Calculated properties

formula; space group; system; theory; remark; result
cubic MgO; Fm-3m; substitutional rhenium on the magnesium site, q = +2, 3 unpaired spins, without phonon-carrier scattering; HSE06 (partly with r2SCAN force constants) + T-matrix and Boltzmann transport; "the same calculation in r2SCAN missed its lab check on dopants that give free carriers; the defect's scattering is probably a little low; leaves out scattering by the defect's spin or reorientation"; "defect concentration at which κ_latt(300 K) is 10% below its defect-free value 1.6e+19 per cm³; defect concentration at which κ_latt(300 K) is 50% below its defect-free value 2.3e+20 per cm³"
diamond cubic Si; Fd-3m; potassium on a lattice site, charge state 0, 1 unpaired spin, K displaced from the lattice site; r2SCAN + T-matrix and Boltzmann transport; "this method missed its lab check; leaves out scattering by the defect's spin or reorientation; rough, as an atom is too loosely held to be harmonic"; "defect concentration at which κ_latt(300 K) is 10% below its defect-free value 1.9e+18 per cm³; defect concentration at which κ_latt(300 K) is 50% below its defect-free value 3.2e+19 per cm³"
ZnTe; F-43m; vacancy on Zn's site, charge -2, no free-carrier scattering; r2SCAN + T-matrix and Boltzmann transport; "this method missed its lab check on dopants that give free carriers; the defect's scattering is probably a little low; a lower structure may have been missed; this charge state may not be the stable one"; "defect concentration at which κ_latt(300 K) is 10% below its defect-free value 1e+19 per cm³; defect concentration at which κ_latt(300 K) is 50% below its defect-free value 1.4e+20 per cm³"
zinc-blende GeSi; -; substitutional rhodium on the silicon site, ordered cell, neutral defect with 1 unpaired spin; HSE06 (partly with r2SCAN force constants) + T-matrix and Boltzmann transport; "the same calculation in r2SCAN missed its lab check; leaves out scattering by the defect's spin or reorientation; rough, as its electronic state depends on the k-points; the real, disordered material conducts heat much less well"; "defect concentration at which κ_latt(300 K) is 10% below its defect-free value 5e+17 per cm³; defect concentration at which κ_latt(300 K) is 50% below its defect-free value 1.2e+19 per cm³"
zinc-blende InP; -; carbon in an interstitial position, neutral defect with 2 unpaired electrons; HSE06 (partly with r2SCAN force constants) + T-matrix and Boltzmann transport; "the same calculation in r2SCAN missed its lab check; leaves out scattering by the defect's spin or reorientation; rough, as an atom is too loosely held to be harmonic"; "defect concentration at which κ_latt(300 K) is 10% below its defect-free value 1.3e+18 per cm³; defect concentration at which κ_latt(300 K) is 50% below its defect-free value 3.3e+19 per cm³"
bixbyite In2O3; Ia-3; substitutional silicon on the oxygen site, q = +4, off-site relaxation to a geometry resembling Si_i + neighboring vacancy, w/o free-carrier scattering; HSE06 (partly with r2SCAN force constants) + T-matrix and Boltzmann transport; "the same calculation in r2SCAN missed its lab check on dopants that give free carriers; the defect's scattering is probably a little low"; "defect concentration at which κ_latt(300 K) is 10% below its defect-free value 5.8e+18 per cm³; defect concentration at which κ_latt(300 K) is 50% below its defect-free value 1e+20 per cm³"
corundum (Al2O3); -; iron in an interstitial position, uncharged, 2 unpaired electrons per defect, mean over crystal directions; PBEsol (partly with r2SCAN force constants) + T-matrix and Boltzmann transport; "the same calculation in r2SCAN missed its lab check; leaves out scattering by the defect's spin or reorientation; may not be converged in the phonon mesh"; "defect concentration at which κ_latt(300 K) is 10% below its defect-free value 1.6e+19 per cm³; defect concentration at which κ_latt(300 K) is 50% below its defect-free value 2.5e+20 per cm³"
ZnInGaO4; R3m; Sr on In's site, ordered model, charge -1, no free-carrier scattering, averaged over directions; PBEsol (partly with r2SCAN force constants) + T-matrix and Boltzmann transport; "the same calculation in r2SCAN missed its lab check on dopants that give free carriers; the defect's scattering is probably a little low; the real, disordered material conducts heat much less well"; defect concentration at which κ_latt(300 K) is 10% below its defect-free value 1.8e+20 per cm³